Calculated properties

LAK on r²SCAN geometries predicts that an H on metal at an O vacancy holding two H (charge +2) in amorphous InGaZnO4 (remark: such values missed their lab check, which had only other elements; a learned potential made the glass; some sites aren't minima in HSE06; some sites include a lasting rearrangement of the glass) has a magnitude of the ²H NQCC C_Q, 15-site average of 0.055 MHz, a smallest absolute ²H quadrupole coupling constant C_Q among 15 sites of 0.026 MHz, a max abs(C_Q) for ²H over 15 sites of 0.075 MHz, a standard deviation (1σ) of the magnitude of the ²H quadrupolar coupling constant C_Q over 15 sites of 0.013 MHz, a size of the quadrupole coupling C_Q of ²H (mean over the 4 sites where it's bonded to 2 In) of 0.049 MHz and a size of the quadrupole coupling C_Q of ²H (mean over the 4 sites where it's bonded to 1 In and 1 Ga) of 0.059 MHz.
HSE06 on r²SCAN geometries predicts that an H on metal at an O vacancy holding two H (charge 0) in Ga2O3 in the amorphous phase (remark: such values missed their lab check, which had only other elements; a learned potential made the glass) has a magnitude of the ²H NQCC C_Q, 8-site average of 0.079 MHz, a smallest absolute ²H quadrupole coupling constant C_Q among 8 sites of 0.052 MHz, a max abs(C_Q) for ²H over 8 sites of 0.108 MHz and a standard deviation (1σ) of the magnitude of the ²H quadrupolar coupling constant C_Q over 8 sites of 0.018 MHz.
HSE06 on r²SCAN geometries gives an H on metal at an O vacancy holding one H (charge +1) in amorphous multicomponent oxide with In, Ga and Zn cations in a mole ratio of 3:1:2 (remark: such values missed their lab check, which had only other elements; a learned potential made the glass; some sites aren't minima in HSE06; some sites include a lasting rearrangement of the glass) a magnitude of the ²H NQCC C_Q, 19-site average of 0.052 MHz, a smallest absolute ²H quadrupole coupling constant C_Q among 19 sites of 0.033 MHz, a max abs(C_Q) for ²H over 19 sites of 0.074 MHz, a standard deviation (1σ) of the magnitude of the ²H quadrupolar coupling constant C_Q over 19 sites of 0.012 MHz, a size of the quadrupole coupling C_Q of ²H (mean over the 4 sites where it's bonded to 2 In) of 0.056 MHz and a size of the quadrupole coupling C_Q of ²H (mean over the 3 sites where it's bonded to 3 In) of 0.043 MHz.
HSE06 on r²SCAN geometries gives an H on metal at interstitial H (charge -1) in amorphous In-Zn mixed oxide with a molar In-to-Zn ratio of 1:5 (remark: such values missed their lab check, which had only other elements; a learned potential made the glass; most sites probably have a lower form) a magnitude of the ²H NQCC C_Q, 8-site average of 0.060 MHz, a smallest absolute ²H quadrupole coupling constant C_Q among 8 sites of 0.048 MHz, a max abs(C_Q) for ²H over 8 sites of 0.081 MHz and a standard deviation (1σ) of the magnitude of the ²H quadrupolar coupling constant C_Q over 8 sites of 0.012 MHz.
HSE06 on r²SCAN geometries predicts that an H on metal at an O vacancy holding one H (charge -1; with two electrons trapped on metals) in amorphous Ga-Zn mixed oxide with a molar Ga-to-Zn ratio of 1:1 (remark: such values missed their lab check, which had only other elements; a learned potential made the glass; most sites are probably less stable than at charge +1) has a magnitude of the ²H NQCC C_Q, 6-site average of 0.070 MHz, a smallest absolute ²H quadrupole coupling constant C_Q among 6 sites of 0.050 MHz, a max abs(C_Q) for ²H over 6 sites of 0.092 MHz and a standard deviation (1σ) of the magnitude of the ²H quadrupolar coupling constant C_Q over 6 sites of 0.015 MHz.
r²SCAN gives a hydroxyl's H at interstitial H (charge +1) in amorphous multicomponent oxide with In, Ga and Zn cations in a mole ratio of 3:1:1 (remark: such values missed their lab check, which had only other elements; a learned potential made the glass; some sites include a lasting rearrangement of the glass) a magnitude of the ²H NQCC C_Q, 16-site average of 0.252 MHz, a smallest absolute ²H quadrupole coupling constant C_Q among 16 sites of 0.178 MHz, a max abs(C_Q) for ²H over 16 sites of 0.300 MHz and a standard deviation (1σ) of the magnitude of the ²H quadrupolar coupling constant C_Q over 16 sites of 0.037 MHz.
LAK on r²SCAN geometries gives an H on metal at an O vacancy holding two H (charge 0) in amorphous In-Ga oxide (In:Ga = 3:1) (remark: such values missed their lab check, which had only other elements; a learned potential made the glass) a magnitude of the ²H NQCC C_Q, 8-site average of 0.072 MHz, a smallest absolute ²H quadrupole coupling constant C_Q among 8 sites of 0.038 MHz, a max abs(C_Q) for ²H over 8 sites of 0.110 MHz and a standard deviation (1σ) of the magnitude of the ²H quadrupolar coupling constant C_Q over 8 sites of 0.025 MHz.
LAK on r²SCAN geometries gives a hydroxyl's H at an O vacancy holding two H (charge +2) in amorphous multicomponent oxide with In, Ga and Zn cations in a mole ratio of 1:1:4 (remark: such values missed their lab check, which had only other elements; a learned potential made the glass) a magnitude of the ²H NQCC C_Q, 4-site average of 0.261 MHz, a smallest absolute ²H quadrupole coupling constant C_Q among 4 sites of 0.245 MHz, a max abs(C_Q) for ²H over 4 sites of 0.273 MHz and a standard deviation (1σ) of the magnitude of the ²H quadrupolar coupling constant C_Q over 4 sites of 0.012 MHz.
HSE06 on r²SCAN geometries gives an H on metal at an O vacancy holding two H (charge +2) in amorphous multicomponent oxide with In, Ga and Zn cations in a mole ratio of 5:1:3 (remark: such values missed their lab check, which had only other elements; a learned potential made the glass; some sites include a lasting rearrangement of the glass) a magnitude of the ²H NQCC C_Q, 4-site average of 0.052 MHz, a smallest absolute ²H quadrupole coupling constant C_Q among 4 sites of 0.045 MHz, a max abs(C_Q) for ²H over 4 sites of 0.066 MHz and a standard deviation (1σ) of the magnitude of the ²H quadrupolar coupling constant C_Q over 4 sites of 0.010 MHz.
HSE06 on r²SCAN geometries predicts that an H on metal at interstitial H (charge -1) in amorphous multicomponent oxide with In, Ga and Zn cations in a mole ratio of 3:2:1 (remark: such values missed their lab check, which had only other elements; a learned potential made the glass; some sites aren't minima in HSE06; some sites include a lasting rearrangement of the glass; most sites probably have a lower form) has a magnitude of the ²H NQCC C_Q, 7-site average of 0.059 MHz, a smallest absolute ²H quadrupole coupling constant C_Q among 7 sites of 0.038 MHz, a max abs(C_Q) for ²H over 7 sites of 0.082 MHz and a standard deviation (1σ) of the magnitude of the ²H quadrupolar coupling constant C_Q over 7 sites of 0.015 MHz.
LAK on r²SCAN geometries gives a hydroxyl's H at interstitial H (charge -1; with two electrons trapped on metals) in amorphous multicomponent oxide with In, Ga and Zn cations in a mole ratio of 2:1:2 (remark: such values missed their lab check, which had only other elements; a learned potential made the glass; most sites may ionize in a larger cell; some sites aren't minima in HSE06; most sites include a lasting rearrangement of the glass; most sites are probably less stable than at charge +1) a magnitude of the ²H NQCC C_Q, 16-site average of 0.228 MHz, a smallest absolute ²H quadrupole coupling constant C_Q among 16 sites of 0.156 MHz, a max abs(C_Q) for ²H over 16 sites of 0.304 MHz, a standard deviation (1σ) of the magnitude of the ²H quadrupolar coupling constant C_Q over 16 sites of 0.051 MHz, a magnitude of the ²H NQCC C_Q, 3-site average for O–H groups bound through O to 2 In and 1 Zn of 0.222 MHz and a magnitude of the ²H NQCC C_Q, 3-site average for O–H groups bound through O to 1 In and 1 Zn of 0.234 MHz.
r²SCAN predicts that an H on metal at an O vacancy holding one H (charge +1) in amorphous multicomponent oxide with In, Ga and Zn cations in a mole ratio of 1:4:1 (remark: such values missed their lab check, which had only other elements; a learned potential made the glass; some sites include a lasting rearrangement of the glass) has a magnitude of the ²H NQCC C_Q, 6-site average of 0.073 MHz, a smallest absolute ²H quadrupole coupling constant C_Q among 6 sites of 0.051 MHz, a max abs(C_Q) for ²H over 6 sites of 0.083 MHz and a standard deviation (1σ) of the magnitude of the ²H quadrupolar coupling constant C_Q over 6 sites of 0.011 MHz.
LAK on r²SCAN geometries predicts that an H on metal at an O vacancy holding one H (charge +1) in amorphous multicomponent oxide with In, Ga and Zn cations in a mole ratio of 5:1:6 (remark: such values missed their lab check, which had only other elements; a learned potential made the glass; some sites include a lasting rearrangement of the glass) has a magnitude of the ²H NQCC C_Q, 12-site average of 0.056 MHz, a smallest absolute ²H quadrupole coupling constant C_Q among 12 sites of 0.036 MHz, a max abs(C_Q) for ²H over 12 sites of 0.083 MHz and a standard deviation (1σ) of the magnitude of the ²H quadrupolar coupling constant C_Q over 12 sites of 0.014 MHz.
HSE06 on r²SCAN geometries predicts that an H on metal at an O vacancy holding one H (charge -1; with two electrons trapped on metals) in amorphous In-Zn oxide (In:Zn = 1:3) (remark: such values missed their lab check, which had only other elements; a learned potential made the glass; most sites may ionize in a larger cell; some sites include a lasting rearrangement of the glass; most sites are probably less stable than at charge +1) has a magnitude of the ²H NQCC C_Q, 9-site average of 0.067 MHz, a smallest absolute ²H quadrupole coupling constant C_Q among 9 sites of 0.043 MHz, a max abs(C_Q) for ²H over 9 sites of 0.084 MHz, a standard deviation (1σ) of the magnitude of the ²H quadrupolar coupling constant C_Q over 9 sites of 0.013 MHz, a size of the quadrupole coupling C_Q of ²H (mean over the 4 sites where it's bonded to 1 In and 1 Zn) of 0.072 MHz and a size of the quadrupole coupling C_Q of ²H (mean over the 4 sites where it's bonded to 2 Zn) of 0.064 MHz.
r²SCAN predicts that a hydroxyl's H at an O vacancy holding two H (charge +2) in amorphous multicomponent oxide with In, Ga and Zn cations in a mole ratio of 4:2:3 (remark: such values missed their lab check, which had only other elements; a learned potential made the glass) has a magnitude of the ²H NQCC C_Q, 6-site average of 0.241 MHz, a smallest absolute ²H quadrupole coupling constant C_Q among 6 sites of 0.125 MHz, a max abs(C_Q) for ²H over 6 sites of 0.290 MHz and a standard deviation (1σ) of the magnitude of the ²H quadrupolar coupling constant C_Q over 6 sites of 0.065 MHz.
r²SCAN predicts that a hydroxyl's H at interstitial H (charge +1) in amorphous multicomponent oxide with In, Ga and Zn cations in a mole ratio of 1:1:2 (remark: such values missed their lab check, which had only other elements; a learned potential made the glass; some sites include a lasting rearrangement of the glass) has a magnitude of the ²H NQCC C_Q, 6-site average for O–H groups bound through O to 1 In and 2 Zn of 0.247 MHz.